{"compound": "W2C", "space_group": "P-31m", "system": "interstitial Cd", "method": "RPBE on r2SCAN geometries", "remark": "not checked against measurements", "solution energy of Cd relative to bulk Cd [eV]": 7.34}
{"compound": "In-Ga-Zn oxide (amorphous, 1:3:6 metal atomic ratio)", "system": "O atom (bonded to 1 Ga and 2 Zn at 1.90 to 2.01 Å), defect-free, quenched sample 6", "method": "HSE06 on r2SCAN geometries", "remark": "such values missed their lab check; a learned potential made the glass", "¹⁷O quadrupolar coupling constant C_Q [MHz]": 5.09}
{"compound": "wurtzite AlN", "space_group": "P6₃mc", "system": "O–Ge defect pair (O_N–Ge_Al), charge 0, Cs symmetry, atom: the defect's O, with 3 Al as neighbours", "method": "DFT-r2SCAN", "on-site force constant along the stiffest axis (all other atoms fixed) [eV/Å²]": 23.5, "self-force constant along the middle principal axis with the rest of the lattice frozen [eV/Å²]": 22.9, "on-site force constant along the softest direction (all other atoms fixed) [eV/Å²]": 9.30}
{"compound": "WO₂ on the Si-terminated tetragonal WSi₂(112) surface at an initial O coverage of 12.9 atoms/nm²", "system": "1.24 nm² cell", "method": "rev-vdW-DF2", "remark": "the surface itself rearranges; the layer rearranges into a higher form than its reference, and a lower one may exist; may include a further rebuilding of the surface", "closest W(ads)–Si(surf) contact [Å]": 2.43, "shortest W(adsorbate)–W(surface) bond length [Å]": 3.25, "closest O(ads)–Si(surf) contact [Å]": 1.68, "longest intra-adsorbate W-O bond length [Å]": 1.89}
{"compound": "an extra Ir atom in amorphous La2O3", "system": "charge +2, Fermi level at mid-gap, mean over cells' lowest sites", "method": "r2SCAN+rVV10 on r2SCAN geometries", "remark": "not checked against measurements; a learned potential made the glass; the glass settled further in some cells", "solution energy referenced to bulk Ir [eV]": 1.44, "formation energy with μ_Ir set to the energy of an isolated Ir atom [eV]": -6.14}
{"compound": "the reaction SiI3N(C(CH3)(NCH3))(CH3)* → SiI2N(C(CH3)(NCH3))(CH3)* + I* on Co/Si-terminated CoSi2(110)", "method": "harmonic transition-state theory on rev-vdW-DF2", "remark": "this method missed its lab check on barriers; the saddle has no imaginary mode on a rigid slab; DFT didn't follow the whole path", "lg(k_rev/s⁻¹) at 300 °C, site-normalised, unit coverages": -8.0, "log10 of the reaction probability per gas-surface collision at 300 °C": -0.6}
{"compound": "zinc-blende GaAs", "space_group": "F-43m", "system": "Pt on Ga's site, charge +1, spin 1, about Cs symmetry, nucleus: Pt with 4 As at 2.42 to 2.44 Å, part of the defect and with the most spin", "method": "DFT-HSE06", "remark": "transition-metal guests' couplings missed their lab check; the ground state is unsure; sensitive to the k-mesh; much of the isotropic part may be the PAW potential's error; the orbital term is left out, and may be large", "smallest-magnitude principal value of the ¹⁹⁵Pt hyperfine tensor [MHz]": -342, "¹⁹⁵Pt principal hyperfine coupling constant (second largest in magnitude) [MHz]": -426, "platinum-195 hyperfine interaction principal value of largest magnitude [MHz]": -685, "¹⁹⁵Pt isotropic hyperfine coupling, core-polarization part [MHz]": -389}
{"compound": "amorphous Nb2O5", "system": "reaction Nb-O + HCl → Nb-Cl + H-O of one molecule with one Nb-O bond, at one 1.94 Å bond picked as typical, with the attacked Nb bonded to 7 O, and the leaving O to 2 Nb at an angle of 166° to the bond", "method": "r2SCAN on r2SCAN+rVV10 geometries", "remark": "the same calculation in r2SCAN+rVV10 missed its lab check on reaction energies; a learned potential made the glass; other bonds change too; the search is unsure in glasses with a metal; the molecule falls apart with no barrier; the attacked bond doesn't fully break", "energy of the product minus that of the free molecule plus the empty glass [eV]": 0.38}
{"compound": "amorphous phase of Y₂O₃", "system": "one Ar atom, at one cell's bottleneck, in a ring of 5 Y and 5 O atoms, centred 1.61 Å from the nearest atom of the undisturbed glass, closest contact Ar to O 2.66 Å", "method": "r2SCAN+rVV10", "remark": "not checked against measurements; a learned potential made the glass; bonds of the glass change; one of the path's saddles is unconfirmed, so the barrier may be too low; a lower path may be missing", "permeation barrier (highest point on the lowest-barrier path through the glass, relative to the free gas) [eV]": 3.67, "activation energy for diffusion, from the most stable site to the top of the easiest path through the glass [eV]": 2.43, "permeation-barrier zero-point correction ΔE_ZPE [eV]": 0.03}
{"compound": "α-cristobalite SiO2(101) with 4.9 single silanols per nm²", "system": "band of the O-H stretch of weakly hydrogen-bonded OH bonded to Si (one mode per cell) at the reacting site before the step Y-O-H* + HfCl4 → Y-O-HfCl3* + HCl (earlier: YCp3 binds at O-H and loses Cp as CpH, then H2O replaces the grafted group's Cp with OH, releasing CpH (twice)), 1.6 nm² cell", "method": "rev-vdW-DF2", "remark": "such values missed their lab check in r2SCAN+rVV10; one OH had gained or lost an atom beforehand, which the equation doesn't show", "harmonic vibrational frequency [cm⁻¹]": 3516}
{"compound": "In-Zn-O in the amorphous phase (In:Zn at. ratio 1:5)", "system": "Zn atom (bonded to 4 O and 1 H; to 5 O without the defect; 1.70 Å from the defect) at an O vacancy holding one H (charge -1; as H on metal; the missing O was bonded to 4 Zn; nearest metals Zn at 1.7 Å, Zn at 1.8 Å, Zn at 1.9 Å, Zn at 2.1 Å and Zn at 3.2 Å)", "method": "LAK on r2SCAN geometries", "remark": "such values missed their lab check; a learned potential made the glass; it may ionize in a larger cell; metals trap two of the electrons, and in HSE06 such forms are almost never as stable as charge +1", "nuclear quadrupole coupling constant C_Q of ⁶⁷Zn [MHz]": 9.2}
{"compound": "HCN* → CN* + H*, Al/Cu-terminated η2-CuAl(001), axes b < c < a", "method": "harmonic transition-state theory on rev-vdW-DF2", "remark": "this method missed its lab check on barriers", "decadic logarithm of the forward rate coefficient in s⁻¹ at 200 °C": 7.2, "decadic logarithm of the forward rate coefficient in s⁻¹ at 300 °C": 8.2, "decadic logarithm of the forward rate coefficient in s⁻¹ at 400 °C": 9.0, "lg(k_rev/s⁻¹) at 300 °C, site-normalised, unit coverages": 5.8, "log10 of the reaction probability per gas-surface collision at 300 °C": 0.0}
{"compound": "rhombohedral Sb2Te3", "space_group": "R-3m", "system": "Ag on Sb's site", "method": "DD-RSH-CAM", "remark": "a further charge may be stable; this method missed its lab check", "highest stable defect charge state [e]": 0.00, "lower end of the stable charge-state range [e]": -2}
{"compound": "InP", "space_group": "F4̄3m", "system": "substitutional Ni on the In site at the In-core 90° Shockley partial, Burgers vector 1/6⟨112⟩, line along ⟨110⟩, glide plane (111), core structure: glide set, with the double-period reconstruction, one defect per 16.7 Å of line", "method": "DFT-r2SCAN", "d_NN(Ni), bulk, q = -1 [Å]": 2.32, "q_Löwdin(Ni), bulk, defect charge -1 [e]": 0.86, "Hirshfeld-projected atomic moment of nickel in the bulk for defect charge -1 [μ_B]": 1.29}
{"compound": "(0001) face of bare titanium", "system": "ordered monolayer of the carboxylic acid C13H26O2 (R-COOH → RCOO* + ½ H2, R = dodecyl), 3.85 molecules per nm², 2 per cell", "method": "BEEF-vdW on rev-vdW-DF2 geometries", "remark": "this kind of calculation missed its lab check; r2SCAN+rVV10's magnetism here may be an artefact; such changes were mostly too negative; a carboxylate has bent over, and binds through its carbon too; without spin, though the layer may be magnetic", "work function change upon coating [eV]": -1.31}
{"compound": "GaN:Y (P63mc, [Y] = 1.2×10²¹ cm⁻³, 2.78% of Ga sites)", "system": "periodic array of neutral dopants, at the undoped r2SCAN lattice, no spin-orbit coupling", "method": "TASK on r2SCAN geometries", "remark": "the same calculation in HSE06 missed its lab check", "calculated doping-induced band gap change between the host-like band edges [eV]": 0.094}
{"compound": "reaction Rh(acac)(cod)* → Rh(cyclo[CH2CH2CHCHCH2CHCHCH])(acac)* + H* on Rh(111) precovered with 5.1 O per nm²", "system": "1.57 nm² cell, acac: acetylacetonate, cod: 1,5-cyclooctadiene", "method": "harmonic transition-state theory on rev-vdW-DF2", "remark": "this method missed its lab check on clean surfaces' barriers; may be too fast, as any rise to the separated fragments isn't counted", "decadic logarithm of the forward rate coefficient in s⁻¹ at 200 °C": 4.3, "decadic logarithm of the forward rate coefficient in s⁻¹ at 300 °C": 5.7, "decadic logarithm of the forward rate coefficient in s⁻¹ at 400 °C": 6.7}
{"compound": "reaction SiH3N(CH3)2* → N(CH3)2* + SiH3* on Si-terminated IrSi(011) (axes b < a < c) precovered with 7.6 Cl per nm²", "system": "1.57 nm² cell", "method": "RPBE//rev-vdW-DF2", "remark": "the layer rearranges into a higher form than its reference, and a lower one may exist", "E_TS − E(gas-phase reactant) [eV]": 3.78}
{"compound": "gas-phase oxidative addition of SiH₂Cl₂ to Pt(CH₃)₂(CO)₂ to form PtH(SiHCl₂)(CH₃)₂(CO)₂", "method": "ωB97M-V//ωB97X-D3(BJ)", "remark": "this method missed its lab check on transition metals' reaction enthalpies", "Δ_rH(298 K) [kJ/mol]": 5.2, "free enthalpy of reaction Δ_rG at 100 °C and 1 bar [kJ/mol]": 72.0, "free enthalpy of reaction Δ_rG at 200 °C and 1 bar [kJ/mol]": 90.3, "free enthalpy of reaction Δ_rG at 300 °C and 1 bar [kJ/mol]": 108.5, "free enthalpy of reaction Δ_rG at 400 °C and 1 bar [kJ/mol]": 126.5}
{"compound": "amorphous As2Se3", "system": "reaction Se-Se + HCl → Se-Cl + H-Se of one molecule with one Se-Se bond, at one 2.35 Å bond picked as typical, with the attacked Se bonded to 1 Se and 1 As, and the leaving Se to 1 Se and 1 As at an angle of 103° to the bond", "method": "r2SCAN on r2SCAN+rVV10 geometries", "remark": "barely checked against measurements; a learned potential made the glass; other bonds change too; probably about 0.2 eV too low, to judge by coupled cluster on molecules", "energy of the activated complex relative to the free gas and the bare glass [eV]": 1.69, "activation energy E_a from the lowest-energy pre-reaction state at the bond [eV]": 1.57}
{"compound": "wurtzite GaN", "space_group": "P6₃mc", "system": "B–Al defect pair (B_Ga–Al_Ga), charge +1, spin 1/2, about Cs symmetry", "method": "r2SCAN on HSE06 geometries", "total net spin on aluminum atoms [electrons]": 0.00, "total net spin on boron atoms [electrons]": 0.00, "total net spin on gallium atoms [electrons]": -0.01, "total net spin on nitrogen atoms [electrons]": 1.02}
{"compound": "ZnO (P63mc) with Ge on 6.25% of the Zn sites (2.6×10²¹ cm⁻³)", "system": "periodic array of neutral dopants, at the undoped r2SCAN lattice, site symmetry m, no spin-orbit coupling", "method": "LAK on r2SCAN geometries", "remark": "not checked against measurements", "ΔE_VBM (doped minus undoped, host cores aligned) [eV]": -0.075, "Bloch character retained by the valence band edge [%]": 66, "VBM weight on Ge [%]": 0.6}
{"compound": "HfZrO₄", "space_group": "Pc", "system": "vacancy–Ta defect pair (V_O–Ta_Hf), polar orthorhombic phase, Hf and Zr in alternate (001) planes, charge 0, spin 1/2, on the O site with 2 Hf and 2 Zr at a mean 2.19 Å, about C1 symmetry, nucleus: Ta with 6 O at 2.03 to 2.18 Å, part of the defect and with the most spin", "method": "DFT-HSE06", "remark": "transition-metal guests' couplings missed their lab check; much of the isotropic part may be the PAW potential's error; the PAW potential made test molecules' isotropic parts too large; the orbital term is left out, and may be large; the isotropic part lacks core polarization; in a test radical the isotropic part was over 25% off the all-electron value", "A(¹⁸¹Ta) principal component (smallest in magnitude) [MHz]": -169, "¹⁸¹Ta principal hyperfine constant of second-largest magnitude [MHz]": -237, "largest-magnitude principal value of A(¹⁸¹Ta) [MHz]": -381}
{"compound": "monolayer of MoS2, then modified (S replaced by 2 O: 8.6 per nm²)", "system": "recoil ejection of MoO from the surface, kick along the outward normal to the group MoO as a whole with ligands that it shared with its neighbours, which has 3 Mo-S, 3 Mo-O and 1 O-Mo bonds to the surface and whose Mo lies 3.35 Å below the highest atom, 1.40 nm² cell at 0 K, one trajectory after a recoil of 11.96 eV, the departing fragment being the kicked atoms with any ligands that hung on them, less any that have broken away", "method": "r2SCAN molecular dynamics", "kinetic energy of the leaving fragment in the normal direction, t = 125.77 fs [eV]": 1.13, "kinetic energy of the leaving fragment in the normal direction, t = 167.59 fs [eV]": 0.63, "kinetic energy of the leaving fragment in the normal direction, t = 221.59 fs [eV]": 0.36}
{"compound": "AlN:Ca,Hf (8.33 and 8.33 cat%, respectively), layered hexagonal structure with the layers fixed flat", "system": "clamped to the wurtzite phase's (0001) plane at -1% biaxial strain, one quasi-random Al40Ca4Hf4N48 cell", "method": "DFT (LDA)", "remark": "the same calculation in HSE06 missed its lab check", "calculated E_gap (counting any defect levels) [eV]": 1.72}
{"compound": "amorphous HfO2 with 6.7 OH per nm²", "system": "band of the O-H stretch of weakly hydrogen-bonded OH bonded to two Hf (one mode per cell) at the reacting site after the step O-H* + SiMe3(NMe2) → O-SiMe3* + HNMe2, 1.2 nm² cell", "method": "r2SCAN+rVV10", "remark": "one small patch, and a learned potential made the glass; the product may have lower forms", "mean internuclear distance r of the bonds taking part in the stretch [Å]": 0.961, "Cartesian IFC between the bonded atoms in the bond direction [eV/Å²]": 49.5, "H···C hydrogen-bond length [Å]": 2.45}
{"compound": "first transition structure for hydrolytic Si–N bond scission aided by NH₃ in Si(OH)₃-NHSi(OH)₃ (a molecular model of silicon nitride) in aqueous medium", "system": "3 further explicit waters, etchant at 1 mol/L, associative path; at this point: Si-O forms and H transfer", "method": "B3LYP-D4/C-PCM", "Si–N distance to the leaving group [Å]": 1.729, "abs(ν_imag) [cm⁻¹]": 292, "length of the forming Si–O bond [Å]": 2.129, "entering group–reaction centre–leaving group angle [degrees]": 83}
{"compound": "OsAl", "space_group": "Pm3̄m", "system": "substitutional Sn on the Al site", "method": "optB86b-vdW on r2SCAN geometries", "remark": "not checked against measurements", "solution energy of Sn relative to bulk Sn and bulk Al [eV]": 1.93}
{"compound": "Ga₂O₃ (amorphous)", "system": "Ga atom (bonded to 5 O at 1.85 to 2.04 Å), defect-free, quenched sample 6", "method": "HSE06 on r2SCAN geometries", "remark": "such values missed their lab check; a learned potential made the glass; the sign means little, as η is near 1", "⁷¹Ga C_Q [MHz]": -32.4}
{"compound": "a free-standing (001) film of 6 cation layers cut from polar orthorhombic (Pca21) ZrO2", "system": "polar axis c, 1×2 cell, with 2 × (OH⁻ added on the positive face and H⁺ added on the negative face), doped with 1 Ce for Zr per 53 Å² cell, dopants in the outermost cation layer at the polarization's positive face", "method": "LDA on r2SCAN+rVV10 geometries", "remark": "not checked against measurements; sensitive to the arrangement of H", "change in E_vac(positive polar face) − E_vac(negative polar face) due to doping [eV]": 0.01}
{"compound": "Ta_Ti-doped cubic SrTiO₃ (Pm-3m) at 12.5% Ti-site occupancy (2.1×10^21 cm^-3)", "system": "periodic array of neutral dopants, at the undoped r2SCAN lattice, no spin-orbit coupling", "method": "TASK on r2SCAN geometries", "remark": "not checked against measurements; forms that distort the whole host were lower", "ΔE_VBM (doped minus undoped, host cores aligned) [eV]": -0.184, "Bloch character retained by the valence band edge [%]": 99, "VBM weight on Ta [%]": 0.0, "E_v(minority spin) − E_v(majority spin) [eV]": -0.011, "energy shift of the bottom of the conduction band on doping, with the cores of the host atoms lined up [eV]": 0.108, "conduction-band-edge spectral weight after doping [%]": 98}
{"compound": "gas-phase addition Nb((CH₃)₃CN)(N(CH₃)₂)3 + BH₃ → NbH(BH₂NC(CH₃)₃)(N(CH₃)₂)3", "method": "PW6B95-D3(BJ)//ωB97X-D3(BJ)", "remark": "not checked against measurements; part of the path wasn't followed, so the barrier may be higher; a lower saddle may exist", "singlet TS enthalpy at 298 K with respect to the isolated reactants (step 2 of 2) [kJ/mol]": -92.7}